DFT results

Compound & Case & Theory & Remark & In, Ga and H hyperfine-induced ESR width (SD of the full spectrum about its centre) [mT] & Root-mean-square width of the entire electron spin resonance spectrum arising from indium, gallium and hydrogen hyperfine interactions (neglecting the nucleus that broadens it most) [mT] & Spin delocalization (participation ratio, fraction of the ~170-atom cell) \\
\hline
InGaZnO4 in a low-density amorphous state at 5.53 g/cm³ & O vacancy holding one H (charge 0; as H on metal; the missing O was bonded to 1 In and 2 Ga; nearest metals Ga at 1.6 Å, In at 2.1 Å, Ga at 2.4 Å, In at 3.5 Å and Zn at 3.5 Å) & r2SCAN & not checked against measurements; a learned potential made the glass; this form is never the stable one in HSE06 & 55.9 & 17.4 & 0.043 \\